Au5Cu3 (space group P4/mmm) by MACE-MPA-0 (machine-learned potential) → lowest optical phonon frequency at Γ (imaginary shown as negative) 32.61 cm^-1